Computed values

Task: estimate the r2SCAN result for DyCdGa in P-62m.
Answer: bulk modulus 77 GPa

Q: What does PBEsol give for the TlS (100) surface in Fm-3m?
A: The surface energy is 0.25 J/m2.

Task: estimate the r²SCAN+rVV10 result for TlBi3Te2I6 in C2.
Answer: energy above competing phases 38 meV/atom

Q: What does r2SCAN give for Lu3MgCu4Sn4 in P-43m?
A: The volume is 21.0 Å³/atom.

Task: estimate the r²SCAN+rVV10 result for ScAsS3 in P21/m.
Answer: formation energy -1.10 eV/atom

Task: estimate the PBEsol result for YGe3 in Cmcm.
Answer: density 6.36 g/cm³, energy above competing phases -2 meV/atom and states at Fermi level 0.30 per eV per atom

Task: estimate the r2SCAN result for Ta4WRu in Cmmm.
Answer: root-mean-square Fermi velocity 7.00 10⁵ m/s, plasma frequency along a 5.89 eV, plasma frequency along b 4.31 eV and plasma frequency along c 5.60 eV

Q: What does r²SCAN+rVV10 give for TlIn3Te5 in R32?
A: The shear modulus is 12 GPa and the Young's modulus is 30 GPa.

Q: What does r2SCAN give for Ba3LaPd3Si20 in Pm-3n?
A: The density is 4.30 g/cm³, the energy above competing phases is 19 meV/atom, the cohesive energy is 4.65 eV/atom and the states at Fermi level is 0.19 per eV per atom.

Task: estimate the r2SCAN result for SmInS3 in Pnma (carriers: electrons, per-atom: 0.1).
Answer: superconducting temperature with 0.1 electrons per atom in r2SCAN 4.6 K, superconducting temperature by anisotropic theory with 0.1 electrons per atom in r2SCAN 4.8 K, electron-phonon coupling λ with 0.1 electrons per atom in r2SCAN 0.62 and logarithmic mean energy of the phonons that couple with 0.1 electrons per atom in r2SCAN 17.5 meV

Task: estimate the HSE06+D3 result for chalcopyrite ZnGeSb2.
Answer: calculated band gap 0.75 eV

Task: estimate the r2SCAN result for CaB2C14 in Cmmm.
Answer: magnetic moment 0.00 μB/atom

Q: What does derived from AMSET without the carriers' screening of phonons (r²SCAN's bands fitted to HSE06's, with spin-orbit coupling), and from the phonons' Boltzmann equation (r²SCAN) give for Ba2SiAs4 in I-42d (temperature: 300)?
A: The peak figure of merit with electrons at 300 K for the calculated lattice is 0.23.

Q: What does strained cells' levels (r²SCAN, without spin-orbit coupling) give for orthorhombic BeSiN2 in Pna21 (temperature: 300, bands: hse06, carriers: holes, doping: 19)?
A: The holes' deformation potential is 3.0 eV.

Q: What does r²SCAN+rVV10 give for the ordered WSe1.5S0.5 (10-13) surface in P3m1 (remark: may be polar)?
A: The surface energy is 1.23 J/m2.

Task: estimate the PBEsol result for YTh3C4 in Cmmm.
Answer: volume 17.8 Å³/atom

Task: estimate the r2SCAN result for La3CI6 in P-1.
Answer: volume 47.4 Å³/atom

Task: estimate the r2SCAN result for AlSi2C4P in I-42m.
Answer: bulk modulus 220 GPa

Task: estimate the Boltzmann equation in the hybrid HSE06, with Zn's mass set to 9 result for ZnB2O4 in I-4 (temperature: 300, mass of: Zn, mass: 9.0).
Answer: mean lattice thermal conductivity at 300 K by the Boltzmann equation in HSE06, with one element's mass changed 62.56 W/(m K), lattice thermal conductivity in its best direction at 300 K by the Boltzmann equation in HSE06, with one element's mass changed 63.04 W/(m K), lattice thermal conductivity in its worst direction at 300 K by the Boltzmann equation in HSE06, with one element's mass changed 61.61 W/(m K), ratio of the best direction's lattice thermal conductivity to the worst's at 300 K by the Boltzmann equation in HSE06, with one element's mass changed 1.02, mean lattice thermal conductivity with one isotope of each element at 300 K by the Boltzmann equation in HSE06, with one element's mass changed 63.72 W/(m K) and mean width of the phonons, as a share of their frequency, at 300 K by the Boltzmann equation in HSE06, with one element's mass changed 0.53 %

Q: What does r2SCAN give for LuVRh2SbAs in P-4m2?
A: The bulk modulus is 146 GPa.

Q: What does r²SCAN+rVV10 give for NdNOF4 in P21/m?
A: The density is 4.47 g/cm³ and the energy above competing phases is 31 meV/atom.

Task: estimate the Boltzmann equation in PET-MAD, on a structure that the potential relaxed and DFT didn't result for GaBO3 in R-3c (temperature: 300).
Answer: mean lattice thermal conductivity at 300 K by the Boltzmann equation in a learned potential 15.39 W/(m K), lattice thermal conductivity in its best direction at 300 K by the Boltzmann equation in a learned potential 16.27 W/(m K), lattice thermal conductivity in its worst direction at 300 K by the Boltzmann equation in a learned potential 14.95 W/(m K), ratio of the best direction's lattice thermal conductivity to the worst's at 300 K by the Boltzmann equation in a learned potential 1.09, mean lattice thermal conductivity with one isotope of each element at 300 K by the Boltzmann equation in a learned potential 15.69 W/(m K) and mean width of the phonons, as a share of their frequency, at 300 K by the Boltzmann equation in a learned potential 1.20 %

Q: What does r²SCANh give for LuGa(BO3)2 in R-3 (remark: without LO-TO splitting)?
A: The highest zone-center phonon is 1263 cm-1.

Q: What does PBEsol give for HgZn10Tl in I41/amd?
A: The magnetic moment is 0.00 μB/atom.